DFT results

At the r²SCAN level, ZrNb3Si2 (space group Fmm2) (+2% biaxial strain in the (010) plane) shows an electronic DOS in a window of about ±0.2 eV centered on the Fermi energy of 0.650 states/eV per atom, an elastic strain energy of 13.67 meV per atom and a direction-averaged in-plane stress σ$_{ip}$ (positive for tension) of 6.609 GPa.
At the MACE-MPA-0 (machine-learned potential) level, tetragonal Mn$_{2}$NiAl$_{3}$ (space group P4/mmm) shows a C44 of 117.5 GPa, a Poisson's ratio ν$_{H}$ in the Hill approximation of 0.270, a v$_{L}$ (polycrystal) of 6.667 km/s, a v$_{t}$ (polycrystal) of 3.740 km/s and a Debye temperature (elastic) of 528.0 K.
At the revTPSS level, rhombohedral Zr$_{2}$Ti$_{2}$CN$_{3}$ (space group R3m) (ε_[0001] = -1.2%, uniaxial) shows a theoretical VBM–CBM gap of 0.00 eV.
According to EV93, cubic TiRhCoTl (space group F$\bar{4}$3m) has an electronic DOS in a window of about ±0.2 eV centered on the Fermi energy of 0.430 states/eV per atom, an avg. Fermi velocity v$_{F}$ of 3.710 10⁵ m/s, a spin polarisation of the electronic states near the Fermi level of 75.45 % and a maximum local spin moment of 1.168 μ_B.
At the PBEsol+D3(BJ) level, tetragonal In$_{3}$GaAs$_{3}$P (space group P4/mmm) (ε$_{biax}$ = +2.4% in the (001) plane) shows a theoretical VBM–CBM gap of 0.00 eV.
According to r²SCAN, orthorhombic NbW$_{5}$Mo (space group Fmm2) (ε$_{biax}$ = -2% in the (010) plane) (remark: doubtful) has an elastic strain energy of 21.95 meV per atom.
At the HISS level, Sc4GeSe3 (space group Cmmm) shows a Debye temperature (elastic) of 410.6 K.
At the BEEF-vdW level, Y2ScNi9 (space group R-3m) (at 3 GPa) (remark: doubtful: the run may have ended in a false, metastable or unconverged electronic or spin state) shows a net magnetization of 0.00 Bohr magnetons per atom.
At the r²SCAN level, tetragonal GaMnIr$_{2}$ (space group P4/mmm) shows an atomic volume of 13.9 Å^3/atom.
At the TM level, tetragonal SnGe$_{3}$SSe$_{3}$ (space group I4mm) shows an absorption edge at α = 10 μm⁻¹ of 0.833 eV, a R(589 nm) of 62.16 %, an index of refraction n for 589 nm light of 4.965, an imaginary part of the refractive index at 589 nm of 4.111, an index of refraction n for 193 nm light of 1.075 and an imaginary part of the refractive index at 193 nm of 2.127.
At the GGA-PBEsol level, Mg2CdZn2O5 (space group I-4m2) shows a hole conductivity effective mass (directional harmonic mean) of 0.819 m₀, a Hill-averaged shear modulus G$_{H}$ of 35.12 GPa, a polycrystalline Young's modulus (Hill) of 96.44 GPa, a C11 of 195.8 GPa and a C12 of 71.42 GPa.
At the r²SCAN level, tetragonal LuInSn$_{2}$ (space group P4/nmm) shows an electronic DOS in a window of about ±0.2 eV centered on the Fermi energy of 0.393 states/eV per atom.